Q: What does ωB97X-D3(BJ) give for the pre-reaction complex of the gas-phase ligand exchange ZrHCl3 + BH3 → ZrH2Cl2 + BH2Cl (2S+1 = 1)?
A: The Zr-Cl distance (bond that the reaction breaks) is 2.32 Å, the Zr-Cl Mayer bond order (bond that the reaction breaks) is 1.14, the B-H distance (bond that the reaction breaks) is 1.25 Å, the B-H Mayer bond order (bond that the reaction breaks) is 0.70, the Zr-H distance (bond that the reaction forms) is 2.11 Å and the Zr-H Mayer bond order (bond that the reaction forms) is 0.26.

Task: estimate the ωB97X-D3(BJ) result for the ligand-exchange reaction ZrCl4 + Al(N(CH3)2)3 → Zr(N(CH3)2)Cl3 + Al(N(CH3)2)2Cl in the gas phase.
Answer: Zr-Cl distance (reacting bond in the first reactant) 2.31 Å, Zr-Cl Mayer bond order (reacting bond in the first reactant) 1.12, Hirshfeld charge on the Zr in the first reactant 0.63 e, Al-N distance (reacting bond in the second reactant) 1.78 Å, Al-N Mayer bond order (reacting bond in the second reactant) 1.11 and Hirshfeld charge on the Al in the second reactant 0.58 e